Calculations on LaMn3Ga4O12 (Im-3) with r2SCAN+U yield a shear modulus of elasticity of 109 GPa and a Young's modulus (Y) of 280 GPa.